DFT results

Crystal, Space group, System, Theory, Remark, Result
SiO2/Si(001), -, O atom (bonded to 2 Si at 1.63 Å with an angle of 163°; 3.3 Å from the defect's centre; 2.2 Å into the amorphous SiO2 from the interface) at a Si dangling bond (backed by three Si) with added F (charge 0; at the interface) in a stack, PBEsol ΔSCF on HSE06 geometries, atoms' shifts narrowly missed their lab check; one small model of the interface, "O 1s core-level shift with respect to the mean binding energy in the interior of a-SiO2 without the defect -0.14 eV; initial-state term of the O 1s XPS chemical shift, measured from the mean peak position within the amorphous SiO2 layer of the model without the defect 0.21 eV; O 1s CLS, screening part (ref. mean line inside defect-free a-SiO2) -0.35 eV"
H-terminated Si(100)-(2×1) (one H per dimer atom), -, "O atom (bonded to 2 Si of the surface) of reacted N2O (split into N2 (with no bond to the surface) and O (on Si)), coverage 0.85 per nm²", PBEsol ΔSCF on r2SCAN+rVV10 geometries, not checked against measurements; other products may be lower, O 1s XPS chemical shift referenced to the O atom bonded to N in the free N2O molecule -5.79 eV
sapphire (Al2O3), -, "C(Al)-Ge(Al) complex, charge +2, atom: O with 1 C at 1.30 Å and 1 Al at 2.02 Å, 1.3 Å from the defect", PBEsol ΔSCF on r2SCAN geometries, such values missed their lab check, O 1s core-electron binding energy shift (ΔCEBE) relative to the pristine lattice 3.00 eV
bare Pt(111), -, "O atom (in CO; bonded to C) of the adsorbed product of the step Mo(CO)6 → Mo(CO)5* + CO*, coverage 0.94 per nm²", RPBE ΔSCF on r2SCAN+rVV10 geometries, not checked against measurements; the program warned about the relaxation's electronic state; the product may have lower forms, "chemical shift ΔE_b of the O 1s photoelectron line against C-bonded O in Mo hexacarbonyl vapour, on adding the substrate's work function before adsorption -3.68 eV"
amorphous Al2O3 on an amorphous InGa3Zn2O8 substrate, -, "O atom (bonded to 1 Ga at 1.90 Å, 2 Zn at 1.97 Å and 1 In at 2.20 Å; 5.8 Å into the amorphous InGa3Zn2O8 from the interface) in a stack", r2SCAN ΔSCF on HSE06 geometries, atoms' shifts narrowly missed their lab check; one small model of the interface, O 1s binding energy shift relative to the average inside the amorphous InGa3Zn2O8 -0.15 eV
InGaZnO4, P2/m, "W on In's site next to a vacancy of Zn, Ga and Zn ordered in rows, charge +1, on the In site with 6 O at 2.17 to 2.23 Å, atom: O with 1 W at 1.82 Å and 2 In at 2.24 to 2.28 Å, 1.8 Å from the defect", PBEsol ΔSCF on r2SCAN geometries, such values missed their lab check, ΔE_B(O 1s) relative to the same site in the perfect lattice 0.95 eV; O 1s XPS chemical shift vs. the mean of all oxygen sites in the defect-free crystal 0.72 eV
TaN(001)–amorphous HfO2–TaN(001) junction with O added at an areal density of 4.8 nm⁻², -, O atom (bonded to 2 Hf at 2.01 to 2.10 Å and 1 Ta at 2.38 Å; 1.8 Å from the defect's centre; 2.2 Å into the amorphous HfO2 from the electrode's outer plane) at an O vacancy (3.8 Å into the amorphous HfO2 from the electrode's outer plane) in a stack, r2SCAN ΔSCF, "atoms' shifts narrowly missed their lab check; one small model of the interface; the stack has a lower, rebuilt form", O 1s chemical shift relative to the same atom in the absence of the defect 0.84 eV
MgO, "Fm-3m, cubic", "F(O)-H(i) complex, charge 0, atom: O with 6 Mg at 2.03 to 2.16 Å, 2.3 Å from the defect", PBEsol ΔSCF on r2SCAN geometries, such values missed their lab check, O 1s core-electron binding energy shift (ΔCEBE) relative to the pristine lattice -0.30 eV
amorphous Al2O3 on bixbyite In2O3(001), -, O atom (bonded to 1 H at 0.96 Å and 2 Al at 1.81 to 1.87 Å; bonded to the added H; 3.6 Å into the amorphous Al2O3 from the interface) at interstitial H (charge +1; 4.2 Å into the amorphous Al2O3 from the interface) in a stack, r2SCAN ΔSCF on HSE06 geometries, atoms' shifts narrowly missed their lab check; one small model of the interface; includes a wider rearrangement of the stack; includes this model's interface dipole, core-level O 1s binding-energy shift (relative to the mean line inside the bixbyite In2O3 without the defect) 3.14 eV
amorphous Al2O3 on amorphous SiO2, -, O atom (bonded to 1 Si at 1.63 Å and 2 Al at 1.87 to 1.88 Å; 2.5 Å from the defect's centre; 1.1 Å into the amorphous Al2O3 from the interface) at an O vacancy with added F (charge +1; 0.3 Å into the amorphous Al2O3 from the interface) in a stack, HSE06 ΔSCF, atoms' shifts narrowly missed their lab check; one small model of the interface; includes a wider rearrangement of the stack, O 1s chemical shift relative to the same atom in the absence of the defect 1.45 eV
monoclinic ZrO2, P21/c, "Ga on Zr's site, charge -1, atom: O with 3 Zr at 2.07 to 2.13 Å, 2.7 Å from the defect", PBEsol ΔSCF on r2SCAN geometries, such values missed their lab check, ΔE_B(O 1s) relative to the same site in the perfect lattice -0.71 eV; O 1s XPS chemical shift vs. the mean of all oxygen sites in the defect-free crystal -0.49 eV
bare RuAl (110) substrate, -, "O atom (bonded to Al and 2 Ru of the surface; one of 3 alike) of reacted O3 (split into 3 × O (on Al and Ru)), coverage 1.00 per nm²", PBEsol ΔSCF on r2SCAN+rVV10 geometries, not checked against measurements; other products may be lower, "ΔBE(O 1s) relative to O-bonded O in O3 gas, after adding the adsorbate-free surface work function Φ -6.98 eV"
Ru(0001) fully covered with fcc-site H, -, "O atom (bonded to Ru, and to Ru of the surface; one of 2 alike) of intact adsorbed RuO4, coverage 0.99 per nm²", PBEsol ΔSCF on r2SCAN+rVV10 geometries, "not checked against measurements; at best metastable, as a reacted form is lower", ΔBE(O 1s) vs. O bonded to Ru in RuO4(g) (adsorbate-free surface work function Φ added) -4.62 eV
SiO2 on diamond(111), -, O atom (bonded to 2 Si at 1.61 to 1.62 Å with an angle of 136°; 5.2 Å into the amorphous SiO2 from the interface) in a stack, r2SCAN ΔSCF on HSE06 geometries, atoms' shifts narrowly missed their lab check; one small model of the interface, O 1s binding energy shift relative to the average inside the amorphous SiO2 -0.12 eV
amorphous indium zinc oxide with an atomic In:Zn ratio of 1:3, -, "O atom (neighbours Zn at 2.03 Å (which has 5 O), In at 2.04 Å (5 O), Zn at 2.05 Å (4 O), Zn at 2.11 Å (4 O); 2.87 Å from the defect) at interstitial H (charge -1; as H on metal; nearest metals Zn at 1.7 Å, Zn at 1.8 Å, In at 2.7 Å, Zn at 2.7 Å and Zn at 2.9 Å)", r2SCAN ΔSCF, "not checked against measurements; a learned potential made the glass; usually not the lowest form at this charge; without the cell's charged background, about 0.2 eV higher per unit of positive charge", "E_B(O 1s) − ⟨E_B(O 1s, defect-free film)⟩ 0.12 eV"
amorphous 1:3:6 indium-gallium-zinc oxide, -, "O atom (of a hydroxyl; neighbours Zn at 1.98 Å (which has 4 O), In at 2.13 Å (5 O); H at 0.970 Å; 0.97 Å from the defect) at an O vacancy holding two H (charge +2; as one H on metal and a hydroxyl; the missing O was bonded to 1 Ga and 3 Zn; nearest metals Ga at 1.8 Å, Zn at 2.1 Å, Zn at 2.3 Å, Zn at 2.8 Å and Zn at 3.3 Å)", LAK ΔSCF on r2SCAN geometries, "a learned potential made the glass; the structure isn't a minimum in HSE06; without the cell's charged background, about 0.2 eV higher per unit of positive charge", "E_B(O 1s) − ⟨E_B(O 1s, defect-free film)⟩ 1.32 eV"
amorphous Ga-Zn oxide (Ga:Zn = 1:2), -, "O atom (of a hydroxyl; neighbours Ga at 1.88 Å (which has 4 O), Zn at 1.98 Å (4 O), Zn at 2.24 Å (5 O); H at 1.003 Å; 1.0 Å from the defect) at interstitial H (charge +1; as a hydroxyl; nearest metals Ga at 2.4 Å, Zn at 2.5 Å, Zn at 2.5 Å, Zn at 2.6 Å and Zn at 2.8 Å)", r2SCAN ΔSCF, "a learned potential made the glass; includes a lasting rearrangement of the glass; without the cell's charged background, about 0.2 eV higher per unit of positive charge", "E_B(O 1s) − ⟨E_B(O 1s, defect-free film)⟩ 1.90 eV"
amorphous 4:1:1 indium-gallium-zinc oxide, -, "O atom (of a hydroxyl; neighbours Ga at 1.85 Å (which has 4 O), In at 2.16 Å (4 O); H at 1.007 Å; 1.01 Å from the defect) at an O vacancy holding two H (charge +2; as one H on metal and a hydroxyl; the missing O was bonded to 2 In, 1 Ga and 1 Zn; nearest metals In at 1.6 Å, Ga at 2.4 Å, In at 2.5 Å, Zn at 2.8 Å and In at 3.7 Å)", r2SCAN ΔSCF, "a learned potential made the glass; without the cell's charged background, about 0.2 eV higher per unit of positive charge", "E_B(O 1s) − ⟨E_B(O 1s, defect-free film)⟩ 1.37 eV"
hydroxyl-covered monoclinic HfO2(-111) with OH densities of 2.3 nm⁻² (terminal) and 2.3 nm⁻² (bridging), -, "O atom (in C12H27HfO3; bonded to C and Hf, and to Hf of the surface; one of 2 alike) of the adsorbed product of the step O-H* + Hf(OtBu)4 → O-Hf(OtBu)3* + tBuOH, coverage 0.76 per nm²", HSE06 ΔSCF on r2SCAN+rVV10 geometries, not checked against measurements; the product may have lower forms, core-level O 1s binding-energy shift (relative to O bonded to C and Hf in gaseous Hf(OtBu)4) 0.32 eV
bixbyite In2O3, -, "Ag(In), charge 0, on the In site with 6 O at 2.13 to 2.23 Å, atom: O with 1 Ag at 2.00 Å and 3 In at 2.22 to 2.25 Å, 2.0 Å from the defect", HSE06 ΔSCF on r2SCAN geometries, such values missed their lab check, O 1s core-electron binding energy shift (ΔCEBE) relative to the pristine lattice 0.30 eV
sandwich of non-crystalline Al2O3 between molybdenum (110) slabs enriched in oxygen by 6.2 atoms per nm², -, O atom (bonded to 2 Al at 1.70 to 1.85 Å and 1 Mg at 1.98 Å; bonded to the added Mg; 3.3 Å into the amorphous Al2O3 from the electrode's outer plane) at Mg on Al's site (2.5 Å into the amorphous Al2O3 from the electrode's outer plane) in a stack, r2SCAN ΔSCF, "atoms' shifts narrowly missed their lab check; one small model of the interface; the stack has a lower, rebuilt form", O 1s chemical shift relative to the same atom in the absence of the defect -0.82 eV
amorphous 3:1:2 indium-gallium-zinc oxide, -, "O atom (neighbours Ga at 1.87 Å (which has 4 O), Zn at 1.96 Å (4 O), Zn at 2.04 Å (4 O), In at 2.17 Å (5 O)), defect-free, quenched sample 1", HSE06 ΔSCF on r2SCAN geometries, not checked against measurements; a learned potential made the glass, "E_B(O 1s) − ⟨E_B(O 1s, defect-free film)⟩ 0.68 eV"
amorphous HfO2 on amorphous InGaZn4O7, -, "O atom (bonded to 1 H at 0.97 Å, 1 Zn at 1.99 Å and 2 Hf at 2.23 to 2.75 Å; bonded to the added H; 0.1 Å into the amorphous InGaZn4O7 from the interface) at an O vacancy with added 2 H (charge +2; 0.1 Å into the amorphous InGaZn4O7 from the interface) in a stack", r2SCAN ΔSCF on HSE06 geometries, atoms' shifts narrowly missed their lab check; one small model of the interface; includes a wider rearrangement of the stack, O 1s chemical shift relative to the same atom in the absence of the defect 2.27 eV
amorphous 2:2:1 indium-gallium-zinc oxide, -, "O atom (of a hydroxyl; neighbours Ga at 1.87 Å (which has 4 O), In at 2.21 Å (5 O); H at 0.978 Å; 0.98 Å from the defect) at interstitial H (charge -1; as a hydroxyl; nearest metals Ga at 2.5 Å, In at 2.7 Å, Ga at 3.2 Å, In at 3.2 Å and Ga at 3.5 Å)", LAK ΔSCF on r2SCAN geometries, "a learned potential made the glass; it may ionize in a larger cell; metals trap two of the electrons, and in HSE06 such forms are almost never as stable as charge +1; includes a lasting rearrangement of the glass; without the cell's charged background, about 0.2 eV higher per unit of positive charge", "E_B(O 1s) − ⟨E_B(O 1s, defect-free film)⟩ 1.68 eV"